Computed values

| formula | space group | case | lab value | theory | remark | result |
|---|---|---|---|---|---|---|
| chalcopyrite MgSiP2 | - | antimony on the magnesium site (Sb(Mg)), 1 in every 16 substituted | undoped MgSiP2 (chalcopyrite, I-42d): band gap 2.03 eV (298 K, pseudodirect, E perpendicular to c, photoconductivity) | HSE | - | computed widest gap near the Fermi level 0.561 eV; largest spin moment on one atom 0.156 μB |
| SrSiO3 | Pm-3m | Mo substituting for Sr, 1 in 7 | - | DD-r²SCANH | doubtful | computed widest gap near the Fermi level 3.490 eV |
| W2MoSe2Te4 | No. 187 | neutral antisite selenium on the molybdenum sublattice (Se(Mo)), supercell of 36 atoms | - | HSE | - | computed widest gap near the Fermi level 0.347 eV; computed gap between filled and empty levels 0.195 eV; net spin moment of the cell 0.000 μB; largest spin moment on one atom 0.007 μB |
| ordered ZnS0.25Se0.75 | No. 215 | arsenic on the sulfur site (As(S)), 1 in every 4 substituted | - | LDA | - | computed widest gap near the Fermi level 1.039 eV; computed gap between filled and empty levels 0.000 eV |